HSEsol predicts that SrCa3Po4 (space group Pm-3m, No. 221) (+1.5% biaxial strain in the (110) plane, other dimensions held) has a calculated band gap of 2.1 eV.
DFT (r2SCAN) predicts that CsRbLi2Br4 (space group Imm2, No. 44) (+2.4% shear strain between [100] and [010]) has a calculated band gap of 5.0 eV.
hybrid DFT (HSE06) gives K2FeO2F4 (space group C2/m, No. 12) a calculated band gap of 2.7 eV.
MVS predicts that Kr (space group R-3m, No. 166) has a calculated band gap of 9.0 eV. Experiment gives Kr (solid) a band gap of 11.6 eV (between occupied and unoccupied single-particle bands).